DFT results

SnAu₂F₈ in P-1
functional: SevenNet-l3i5+D3(BJ) (machine-learned potential)
remark: without LO-TO splitting
highest-frequency Γ mode without LO–TO splitting: 593 cm⁻¹

21R-silicon carbide, +6.75% shear, axes [1-100] and [0001]
functional: GFN1-xTB (tight binding)
remark: doubtful
effective mass of electrons: 0.65 m_0
experiment: unstrained SiC (phase not stated): electron mass 0.6 m_e

TaPd2Au in I4/mmm, on the lattice of TaPd2Cu
functional: HSE
electronic density of states near the Fermi level (within about 0.2 eV): 0.460 states/eV per atom
average Fermi velocity: 4.264 10⁵ m/s
G_H: 108.3 GPa
VRH Young's modulus: 292.4 GPa
single-crystal elastic constant C11: 399.5 GPa
single-crystal elastic constant C12: 295.7 GPa

full-Heusler FeCo₂Ge, biaxially strained by -3% in the (110) plane
functional: SOGGA
volume per atom: 10.8 Å^3/atom

RbLiMoO4 in P31c, +0.5% biaxial strain in the (0001) plane
functional: GGA-PBEsol
calculated lowest direct band-gap energy E_dir: 4.595 eV

Ga₃AlP₃As in Pmm2
functional: GFN1-xTB (tight binding)
bulk elastic modulus: 66 GPa

Pd₄Cu₅ in C2/m, using the Pd₄Ag₅ cell parameters
functional: GGA-PBEsol
spectral reflectance at 589 nm: 59.01 %
refractive index at a wavelength of 589 nm: 2.005
optical extinction coefficient at a wavelength of 589 nm: 3.246
refractive index at a wavelength of 193 nm: 0.988
optical extinction coefficient at a wavelength of 193 nm: 1.432

Zr3C2 in P4/mbm
functional: HSE
calculated band gap: 0.00 eV